First-principles data

Q: What does PBE0-D3(BJ)//ωB97X-D3(BJ) give for the gas-phase dissociative ionization e⁻ + BBr3(OMe2) → BBr3⁺ + Me2O + 2 e⁻ (remark: not checked against measurements)?
A: The minimum energy thermochemically required for the reaction at 0 K is 10.73 eV.

Task: estimate the r2SCAN + Landauer transport result for the fcc Cu(111) / ~10 Å melt-quenched Ti3SiN4 / fcc Cu(111) junction (most stable of 3 small sampled cells, bottom-to-top order, close-packed rows aligned, the two electrodes aligned) (remark: this method missed its lab check on sharp joins of pure metals; a learned potential made the glass).
Answer: RA product 5.24 fΩ m², mean electron reflection probability 85.4 % and Landauer conductance per unit area 0.1629 ×10¹⁵ S/m²

Q: What does optB88-vdW//r2SCAN+rVV10 give for the reaction CH3S* → CH3* + S* at a full inhibitor layer of methanethiol (bound by MeSH → CH3S* + ½ H2; 8.1 per nm²) on bare W(110) (1.48 nm² cell) (remark: r2SCAN+rVV10 missed its lab check on layers' densities and losses; other bonds change too; the products may lie far above their lowest places)?
A: The E_rxn, adsorbed final state is 0.24 eV.

Task: estimate the r2SCAN+SOC + Boltzmann transport result for B2 MgAu (Pm-3m) (remark: the same calculation in r2SCAN missed its lab check).
Answer: phonon-limited electrical resistivity at 295 K 7.04 μΩ·cm, phonon-limited electrical resistivity at 373 K 8.96 μΩ·cm and phonon-limited electrical resistivity at 673 K 16.3 μΩ·cm

Q: What does B2GP-PLYP-D3(BJ)//ωB97X-D3(BJ) give for the gas-phase ion-pair formation e⁻ + AsOF3 → AsOF2⁺ + F⁻ + e⁻ (remark: not checked against measurements)?
A: The minimum energy thermochemically required for the reaction at 0 K is 11.85 eV.

Q: What does r2SCAN give for the Frank partial of interstitial type in boron arsenide (BAs) (F-43m, cubic) (Burgers vector 1/3⟨111⟩, line along ⟨110⟩, fault plane (111), core structure: 5/7 ring, with every atom fourfold, dipole array with cores 17 Å apart) (remark: not checked against measurements; the cell has little or no gap, so it may not be converged)?
A: The length of the most compressed B-As bond, As core is 1.97 Å, the longest B–As bond length in the As dislocation core is 2.36 Å, the minimum As-As bond length at the As core is 2.37 Å and the maximum As–As bond length at the As core is 2.56 Å.

Task: estimate the HISS result for a Si dangling bond (backed by two Ge and one O) with added SH near the interface of HfO2/SiO2 on Si0.75Ge0.25(001) strained to Si (0.4 Å into the Si0.75Ge0.25 from interface 4, the lower (001) face of Si0.75Ge0.25 against SiO2) (remark: one site in one model; the site was built around H, so may be tight; a lower structure may be missing; not checked against measurements).
Answer: dissociation energy into the defect plus a free SH radical (positive if bound), charge 0 conserved 3.52 eV, binding energy (positive if bound) relative to a free SH radical (Fermi level at the VBM of Si0.75Ge0.25) 3.45 eV, binding energy (positive if bound) relative to a free SH radical (Fermi level at mid-gap of Si0.75Ge0.25) 3.52 eV and binding energy (positive if bound) relative to a free SH radical (Fermi level at the CBM of Si0.75Ge0.25) 3.38 eV

Task: estimate the scalar-relativistic PBE0 result for an isolated pair of neutral Sr and Tc atoms (lowest electronic state found, relative to the separate atoms) (remark: not checked against measurements).
Answer: E_int at R = 1.3 Å 48.11 eV, E_int at R = 1.4 Å 29.93 eV, E_int at R = 1.5 Å 18.28 eV, E_int at R = 1.6 Å 10.87 eV, E_int at R = 1.8 Å 3.577 eV and E_int at R = 2 Å 0.779 eV

Q: What does optB88-vdW//r2SCAN+rVV10 give for the reaction Si(nBu)(OH)3 → C4H11O3Si* + H* (by O-H scission, opening one of the surface's Si-O bonds; Si(nBu)(OH)3 = butyltrihydroxysilane) on amorphous SiO2 with 4.1 OH per nm² (1.45 nm² cell) (remark: r2SCAN+rVV10 missed its lab check on barriers; one patch of a glass that a learned potential made; the slab has a lower form)?
A: The activation barrier from the adsorbed state is 1.07 eV and the TS energy relative to separated reactants is -0.53 eV.

Q: What does DD-PBE0 on r2SCAN geometries give for cobalt interstitial in amorphous SiOCN with 11% hydrogen (E_F at midgap) (remark: not checked against measurements; the glass is a bond-switching model; this method may prefer other sites)?
A: The thermodynamically stable charge state is 1 e.

Q: What does HSE06 give for S on O's site in InGaZnO4 (P2/m) (with its cations ordered, on the O site with 1 Ga + 3 In neighbours at a mean 2.15 Å, net spin 1 μB at charge +5 and 0 μB at charge +4, in a metastable form at charge +4) (remark: it has rearranged away from the named sites; one charge is never the lowest (negative U); an unsure charge correction; such energies were too low in their lab check)?
A: The E_em^vert (e⁻ capture, initial q = +5) is 1.11 eV and the vertical absorption energy for exciting a valence band electron to the defect at charge +5 is 1.91 eV.

Task: estimate the ωB97X-D3(BJ) result for gaseous SbCl2(SMe)⁻ (doublet, anion of: dichloro(methanethiolato)antimony).
Answer: Hirshfeld charge q(Sb) 0.14 e, Hirshfeld q_min(Cl) -0.45 e, most positive Hirshfeld charge on a single Cl atom -0.44 e, Hirshfeld charge on the methanethiolato ligand -0.25 e, Hirshfeld spin population ρ_spin(Sb) 0.79 and lowest Hirshfeld spin population on a single Cl atom 0.04

Q: What does ωB97M-V//ωB97X-D3(BJ) give for gaseous CoOI (name: iodooxocobalt) (remark: not checked against measurements; probably a little low, as the bonds to iodine come out too short)?
A: The EA_v is 2.96 eV and the E(neutral) − E(anion) at the anion's equilibrium geometry is 3.09 eV.

Task: estimate the scalar-relativistic r2SCAN result for a free pair of neutral lithium and gold atoms (state: lowest found, ratio: interaction energy / unscreened nuclear repulsion energy) (remark: not checked against measurements).
Answer: ratio of the interatomic potential to the unscreened nuclear Coulomb repulsion at 1.5 Å 0.000610, ratio of the interatomic potential to the unscreened nuclear Coulomb repulsion at 1.6 Å -9.37e-05 and ratio of the interatomic potential to the unscreened nuclear Coulomb repulsion at 1.8 Å -0.00107

Task: estimate the HSE06 on r2SCAN geometries result for carbon (C) (Fd-3m, cubic) (shear plane (111), shear direction [11-2], constant isotropic confining pressure 4 GPa, all other stresses relaxed, stress and strain zeroed after pressurization) (remark: not checked against measurements).
Answer: ideal shear strength (estimated at the r2SCAN peak strain) 105.5 GPa

Q: What does harmonic transition-state theory on rev-vdW-DF2 give for RhH(PF3)2* → Rh(PF3)2* + H* on Rh(111) (remark: this method missed its lab check on barriers; a bond is so stretched that an adsorbate may be little more than its pieces; a ligand is bound by another atom than usual)?
A: The log₁₀ of the forward rate constant k_f (s⁻¹) at 200 °C is 11.9, the log₁₀ of the forward rate constant k_f (s⁻¹) at 300 °C is 12.1 and the log₁₀ of the forward rate constant k_f (s⁻¹) at 400 °C is 12.2.